Task: estimate the r2SCAN+rVV10 result for CrSSe3TiZn in P4/nmm.
Answer: E_form -0.84 eV/atom

Task: estimate the r²SCAN result for ScCr2Co intermetallic in R-3m (no spin).
Answer: E_form 0.29 eV/atom

Q: What does r2SCAN+rVV10 give for half-Heusler yttrium platinum antimonide?
A: The E_form is -1.34 eV/atom.

Q: What does r2SCANh give for cubic double perovskite barium zinc tungstate?
A: The E_form is -2.70 eV/atom.

Q: What does r²SCAN give for TiMnFeAl in F-43m?
A: The E_form is -0.31 eV/atom.

Task: estimate the r²SCAN result for the cobalt copper phosphide Co6CuP4 in P-6m2.
Answer: E_form -0.41 eV/atom

Q: What does r²SCAN give for the gallium hafnium tantalum nitride GaHfTaN4 in P4_1?
A: The E_form is -1.20 eV/atom.

Q: What does r²SCAN give for the barium tin molybdenum nitride Ba2SnMo2N4 in P-1?
A: The E_form is -0.74 eV/atom.

Q: What does r²SCAN give for the zirconium nitride Zr4N5 in Cmcm?
A: The E_form is -1.85 eV/atom.

Task: estimate the r2SCAN+rVV10 result for Ga3Bi5 in P2/m.
Answer: E_form 0.01 eV/atom

Q: What does r2SCAN+rVV10 give for the silver cobalt sulfide Ag4CoS3 in R-3?
A: The E_form is -0.10 eV/atom.

Task: estimate the r²SCAN result for NaBa4YIr2O12 in R-3m.
Answer: E_form -2.36 eV/atom

Q: What does r²SCAN give for the yttrium niobium oxide YNb3O6 in R32?
A: The E_form is -2.99 eV/atom.

Q: What does r2SCAN+rVV10 give for PtC in P-1?
A: The E_form is 0.07 eV/atom.

Q: What does r2SCAN+rVV10 give for HfPtSe6Te in P1?
A: The E_form is -0.64 eV/atom.

Task: estimate the r2SCAN+rVV10 result for AgPSe in Pnma.
Answer: E_form -0.06 eV/atom

Task: estimate the r²SCAN result for MnOsIrSn intermetallic in F-43m.
Answer: E_form -0.07 eV/atom

Q: What does HSE06+D3 give for LiBaMgSbTe in Pnma?
A: The E_form is -1.22 eV/atom.

Task: estimate the r²SCAN result for Ru4B in P-3m1.
Answer: E_form 0.10 eV/atom

Q: What does PBEsol give for the chromium manganese aluminum boride CrMn3Al2B4 in Pmm2?
A: The E_form is -0.50 eV/atom.

Task: estimate the r²SCAN result for Ba3Cu2Ga intermetallic in P6_3/mmc.
Answer: E_form -0.10 eV/atom

Q: What does r2SCAN+rVV10 give for the tin molybdenum oxide Sn2MoO7 in Ibam?
A: The E_form is -1.86 eV/atom.

Task: estimate the r²SCAN result for the lithium strontium chromium selenide Li2SrCr2Se5 in P2/c.
Answer: E_form -1.32 eV/atom

Q: What does r²SCAN give for the yttrium iridium boride YIrB in P2_1/c?
A: The E_form is -0.82 eV/atom.

Q: What does r²SCAN give for NiCu6Sn intermetallic in Pmmn?
A: The E_form is 0.00 eV/atom.

Q: What does r2SCAN+U give for Fe4H2K2Mn7O22 in P-1?
A: The E_form is -1.79 eV/atom.

Q: What does r2SCAN+U give for CrGe2O6 in Fdd2?
A: The E_form is -1.95 eV/atom.

Task: estimate the r²SCAN result for SrIn2RuO6 in P63.
Answer: E_form -1.87 eV/atom

Q: What does r²SCAN give for the manganese gallium silicide MnGaSi in Imma?
A: The E_form is -0.07 eV/atom.

Task: estimate the r2SCAN+U result for the titanium tungsten oxide Ti2WO6 in P2_1/c.
Answer: E_form -2.85 eV/atom

Q: What does r²SCAN give for Ga4Si in P2/c?
A: The E_form is 0.02 eV/atom.

Q: What does r2SCAN+rVV10 give for Y2ZnNiSe5 in Pm?
A: The E_form is -1.38 eV/atom.